{"compound": "YScO3", "space_group": "P63/mmc, #194", "system": "+1.6% strain along the [1-100] axis, no transverse cell relaxation", "method": "MACE-MPA-0 (machine-learned potential)", "E_strained − E_unstrained [meV per atom]": 2.408, "axial stress under uniaxial loading (tensile positive) [GPa]": 3.467}
{"compound": "Li2CuCoO3", "space_group": "P42/mnm, #136", "method": "PBE+U", "mean atomic volume [Å³ per atom]": 10}